Task: estimate the B2GP-PLYP-D3(BJ)//ωB97X-D3(BJ) result for the dissociative attachment process e + GaClBr<sub>2</sub> → Cl⁻ + GaBr<sub>2</sub> in the gas phase (remark: not checked against measurements).
Answer: E<sub>th</sub> (thermochemical, 0 K) 0.51 eV

Q: What does B2GP-PLYP-D3(BJ)//ωB97X-D3(BJ) give for the gas-phase dissociative ionization e⁻ + Ir(SiH3)(CO) → Ir(CO) + SiH3⁺ + 2 e⁻ (remark: not checked against measurements; includes a large, rough spin-orbit shift)?
A: The E<sub>th</sub> (thermochemical, 0 K) is 11.04 eV.

Q: What does ωB97M-V//ωB97X-D3(BJ) give for the gas-phase dissociative electron attachment e⁻ + GeHMe3 → GeHMe2 + CH3⁻ (remark: not checked against measurements)?
A: The E<sub>th</sub> (thermochemical, 0 K) is 3.34 eV.

Task: estimate the CCSD(T)//ωB97X-D3(BJ) result for the gas-phase dissociative electron attachment e⁻ + ScCl2(OEt) → ScCl2 + OEt⁻ (remark: not checked against measurements).
Answer: E<sub>th</sub> (thermochemical, 0 K) 3.87 eV

Task: estimate the B2GP-PLYP-D3(BJ)//ωB97X-D3(BJ) result for the gas-phase dissociative electron attachment e⁻ + MoCl4(OEt) → MoCl4⁻ + OEt (remark: not checked against measurements; a structure keeps a stray imaginary mode).
Answer: E<sub>th</sub> (thermochemical, 0 K) -0.11 eV

Q: What does r²SCAN-D4//ωB97X-D3(BJ) give for electron-impact ion-pair formation from gas-phase FeOBr<sub>2</sub> giving FeBr<sub>2</sub>⁺ and O⁻ (remark: not checked against measurements)?
A: The E<sub>th</sub> (thermochemical, 0 K) is 11.06 eV.

Task: estimate the PBE0-D3(BJ)//ωB97X-D3(BJ) result for the CH<sub>3</sub>CFCF<sub>3</sub>⁻ + F dissociation channel of electron attachment to an isolated CF<sub>3</sub>CF<sub>2</sub>CH<sub>3</sub> molecule (parent molecule: 1,1,1,2,2-pentafluoropropane) (remark: not checked against measurements).
Answer: E<sub>th</sub> (thermochemical, 0 K) 3.82 eV

Task: estimate the ωB97M-V//ωB97X-D3(BJ) result for the gas-phase dissociative ionization e⁻ + SnH3(NEt2) → SnH3⁺ + NEt2 + 2 e⁻ (remark: not checked against measurements).
Answer: E<sub>th</sub> (thermochemical, 0 K) 10.06 eV

Q: What does B2GP-PLYP-D3(BJ)//ωB97X-D3(BJ) give for the gas-phase dissociative electron attachment e⁻ + SiH3(OiPr) → SiH2(OiPr)⁻ + H (remark: not checked against measurements)?
A: The E<sub>th</sub> (thermochemical, 0 K) is 2.66 eV.

Task: estimate the ωB97M-V//ωB97X-D3(BJ) result for the BiI⁻ + I dissociation channel of electron attachment to an isolated BiI<sub>2</sub> molecule (remark: not checked against measurements; a ground state's spin is unsure).
Answer: E<sub>th</sub> (thermochemical, 0 K) -0.22 eV

Q: What does r²SCAN-D4//ωB97X-D3(BJ) give for the gas-phase dissociative electron attachment e⁻ + P(OMe)3 → P(OMe)2⁻ + OCH3 (remark: not checked against measurements)?
A: The E<sub>th</sub> (thermochemical, 0 K) is 3.19 eV.

Q: What does ωB97M-V//ωB97X-D3(BJ) give for the capture of a free electron by vapor-phase TaF<sub>2</sub>(NH<sub>2</sub>) with dissociation to TaF<sub>2</sub>⁻ + NH<sub>2</sub> (remark: not checked against measurements; a ground state's spin is unsure)?
A: The E<sub>th</sub> (thermochemical, 0 K) is 3.12 eV.

Task: estimate the CCSD(T)//ωB97X-D3(BJ) result for the gas-phase dissociative electron attachment e⁻ + SiMe(OH)2 → Si(OH)2 + CH3⁻ (remark: not checked against measurements).
Answer: E<sub>th</sub> (thermochemical, 0 K) 1.62 eV

Task: estimate the CCSD(T)//ωB97X-D3(BJ) result for the gas-phase EI fragmentation pathway VO<sub>2</sub>F + e⁻ → VO<sub>2</sub> + F⁺ + 2e⁻ (remark: not checked against measurements; some of this molecule's thresholds have a large triples correction).
Answer: E<sub>th</sub> (thermochemical, 0 K) 23.26 eV

Q: What does ωB97M-V//ωB97X-D3(BJ) give for the dissociative attachment process e + ZnH(OH) → H⁻ + Zn(OH) in the gas phase (remark: not checked against measurements)?
A: The E<sub>th</sub> (thermochemical, 0 K) is 2.74 eV.

Task: estimate the ωB97M-V//ωB97X-D3(BJ) result for the gas-phase ion-pair formation e⁻ + TiCp(OMe)2 → TiCp(OMe)⁺ + OCH3⁻ + e⁻ (remark: not checked against measurements).
Answer: E<sub>th</sub> (thermochemical, 0 K) 8.82 eV

Q: What does B2GP-PLYP-D3(BJ)//ωB97X-D3(BJ) give for the gas-phase dissociative electron attachment e⁻ + EtSH → C2H5⁻ + SH (parent molecule: ethanethiol) (remark: not checked against measurements)?
A: The E<sub>th</sub> (thermochemical, 0 K) is 3.36 eV.

Task: estimate the CCSD(T)//ωB97X-D3(BJ) result for the gas-phase dissociative electron attachment e⁻ + IrMe(CO)2 → Ir(CO)2⁻ + CH3 (remark: not checked against measurements).
Answer: E<sub>th</sub> (thermochemical, 0 K) 0.21 eV

Q: What does r²SCAN-D4//ωB97X-D3(BJ) give for the gas-phase dissociative ionization e⁻ + InMe(OMe)2 → InMe(OMe) + OCH3⁺ (rearranged) + 2 e⁻ (remark: not checked against measurements)?
A: The E<sub>th</sub> (thermochemical, 0 K) is 10.24 eV.

Q: What does B2GP-PLYP-D3(BJ)//ωB97X-D3(BJ) give for the gas-phase EI fragmentation pathway GeHFCl<sub>2</sub> + e⁻ → GeHFCl + Cl⁺ + 2e⁻ (remark: not checked against measurements)?
A: The E<sub>th</sub> (thermochemical, 0 K) is 16.90 eV.

Task: estimate the r²SCAN-D4//ωB97X-D3(BJ) result for the gas-phase reaction e + Co(OH) → Co⁺ + OH + 2e (remark: not checked against measurements).
Answer: E<sub>th</sub> (thermochemical, 0 K) 11.57 eV

Task: estimate the CCSD(T)//ωB97X-D3(BJ) result for the gas-phase EI fragmentation pathway SnFCl<sub>2</sub> + e⁻ → SnCl<sub>2</sub> + F⁺ + 2e⁻ (remark: not checked against measurements).
Answer: E<sub>th</sub> (thermochemical, 0 K) 20.19 eV

Task: estimate the r²SCAN-D4//ωB97X-D3(BJ) result for the electron-impact fragmentation of SiCl(OSiH<sub>3</sub>) gas into the positive ion SiCl⁺ and the negative ion SiH<sub>3</sub>O⁻ (remark: not checked against measurements).
Answer: E<sub>th</sub> (thermochemical, 0 K) 9.63 eV

Task: estimate the CCSD(T)//ωB97X-D3(BJ) result for the gas-phase dissociative ionization e⁻ + RuCp(CO) → Ru(CO)⁺ + Cp + 2 e⁻ (remark: not checked against measurements; a large triples correction).
Answer: E<sub>th</sub> (thermochemical, 0 K) 11.36 eV